Simulation summary

compound, symmetry, case, theory, remark, result
Sn6S2SeTe3, C2/m, "(010) surface, 6.4 Å film", r²SCAN, -, mean nearest-neighbor separation 2.853 Å; extent of the slab's atomic coordinates along the surface normal 4.466 Å; smallest interatomic separation 2.626 Å
Mo2RhNi intermetallic, Pmmm, "(1 1 0) facet, film thickness 4.4 Å", r²SCAN, -, mean nearest-neighbor separation 2.510 Å; extent of the slab's atomic coordinates along the surface normal 2.712 Å; smallest interatomic separation 2.488 Å
CaCu2Al intermetallic, R3m, "(11-20) facet, film thickness 8.3 Å", rev-vdW-DF2, -, average DOS within approximately ±0.2 eV of the Fermi level 0.655 states/eV per atom
Ti2PdSi2, P4/mbm, "(100) surface, 9.3 Å film", r2SCAN+SOC, doubtful: it includes the strain energy of another functional's geometry, γ_surf 2.2 J/m^2
Y3Au2Zn intermetallic, P4/mmm, "(1 1 0) facet, film thickness 5.0 Å", GGA-PBEsol, -, average DOS within approximately ±0.2 eV of the Fermi level 1.151 states/eV per atom
yttrium platinum silicide (Y2PtSi), -, "(001) thin film, thickness ≈ 7 Å, indices referred to the ordered cell, La substituted for the outermost Y", r²SCAN, -, calculated electronic band gap 0.0 eV
Zr3VTe8, R-3m, -, r2SCAN+D3(BJ), -, average DOS within approximately ±0.4 eV of the Fermi level 0.391 states/eV per atom; degree of spin polarisation around EF 45.06 %; maximum local spin moment 1.869 Bohr magnetons
CdHg4S5, Cm, "(010) surface, 6.2 Å film", PET-MAD-S 1.6 (machine-learned potential), -, γ_surf 0.3 J/m^2
MgAuIn intermetallic, -, "(110) thin film, ~9 Å thick, outermost Au replaced by Hg", WC, -, calculated electronic band gap 0.0 eV
KGeO6I, P312, "neutral antisite I on the Ge sublattice, 54-atom simulation cell", DFT-LDA, "doubtful: the moment doesn't fit the electron count, so bands are partly filled on this k-mesh", total spin magnetic moment of the cell 0.677 Bohr magnetons; maximum local spin moment 0.056 Bohr magnetons
TiTaW2, Imm2, "(010) surface, 9.0 Å film", HSE, -, workfunction 4.9 eV
chromium iron gallium carbide (CrFe2GaC), P4/mmm, "neutral antisite Fe on the Cr sublattice, 30-atom cell, chemical potentials of the pure elements", r²SCAN, -, formation energy E_f 0.3 eV